DFT results

At the DFT-PBE level, Al3AuLi2O6 (#12) shows a mean electron mass of 0.70 m_e.

At the PBE+D3 level, Ge2N2O (#36) shows a mean electron mass of 0.32 m_e.

According to DFT (LDA), ordered Al0.5In1.5O3 (#146) has a mean electron mass of 0.22 m_e.

At the DFT-PBE level, AlLuLa2O6 (#148) (remark: doubtful) shows a mean electron mass of 4.06 m_e.

According to DFT-r2SCAN, InScO3 (#161) has a mean electron mass of 0.40 m_e.

At the PW91 level, SnZnS2 (P-6m2) shows a mean electron mass of 0.76 m_e.

According to DFT (LDA), Hf3SSe5 (#146) has a mean electron mass of 0.45 m_e.

According to DFT-PBE, Al3ScO6 (#8) has a mean electron mass of 0.40 m_e.

At the DFT-r2SCAN level, ordered Hg0.2Zn0.8S (#160) shows a mean electron mass of 0.17 m_e.

At the DFT (LDA) level, LaBa2SbO6 (#148) shows a mean electron mass of 0.65 m_e.

At the DFT (LDA) level, SnPbSSe (Pm) (-2.25% uniaxial strain along [010], other dimensions held) (remark: doubtful: the k-points may have missed a band edge, or a crossing of bands) shows a mean electron mass of 0.11 m_e.

At the DFT-PBE level, ordered PbS0.4Se0.6 (#166) (uniaxial strain ∥ [11-20]: +1%) (remark: doubtful) shows a mean electron mass of 0.14 m_e.

At the DFT (LDA) level, ordered In0.75Ga0.25Se (#156) (uniaxial strain ∥ [11-20]: -1%) (remark: doubtful: the gap is so narrow that the bands may be inverted) shows a mean electron mass of 0.05 m_e.

At the DFT-PBE level, 19H-SiC (P3m1) (-2.4% biaxial strain in the (0001) plane) shows a mean electron mass of 0.40 m_e. In the lab, unstrained SiC (alpha, wurtzite, P63mc) shows an electron mass of 0.6 m_e (300 K).

At the revPBE level, AgLi3H8N4 (I-4) (+3% biaxial strain in the (001) plane, other dimensions held) shows a mean electron mass of 0.53 m_e.

At the DFT-PBE level, vacancy-ordered double perovskite cesium hexachlorostannate shows a mean electron mass of 0.68 m_e.

According to LDA+U, ZnSnO2 (P4mm) (remark: doubtful) has a mean electron mass of 0.34 m_e.

According to optB88-vdW, silica (#33) ([100]–[010] shear strain: +1.5%) has a mean electron mass of 0.55 m_e. As measured, SiO2 (amorphous) has an electron mass of 0.5 m_e (film, tunnelling effective mass, thermally grown thin oxide, Fowler-Nordheim tunnelling).

According to DFT-PBE, a 2D sheet of tungsten diselenide (in the WS2 lattice) has a mean electron mass of 0.49 m_e.

According to PBE+D3(BJ), ZnCdSi2O6 (#146) (uniaxial strain ∥ [1-100]: +3%) has a mean electron mass of 0.30 m_e.

At the DFT-PBE level, cadmium gallate spinel shows a mean electron mass of 0.18 m_e.

At the DFT-PBE level, BaSrTi2O6 (P4/mmm) shows a mean electron mass of 0.55 m_e.

According to DFT (LDA), SnMg2SiN4 (#82) (uniaxial strain ∥ [001]: +0.8%) has a mean electron mass of 0.25 m_e.

At the DFT-PBE level, FeMgPbH6 (#216) shows a mean electron mass of 0.83 m_e.